First-principles data

crystal & case & functional & remark & ΔH_298 with respect to the isolated reactants [kJ/mol] \\
\hline
an intermediate of the gas-phase silylation Rh(hfac)(CO)2 + SiH2Cl2 → Rh(SiHCl2)(CO)2 + Hhfac & singlet, whose only reacting bonds are the old Rh-O and the new Rh-Si; Hhfac: hexafluoroacetylacetone (enol), hfac: hexafluoroacetylacetonate & r²SCAN-D4//ωB97X-D3(BJ) & not checked against measurements & -15.4 \\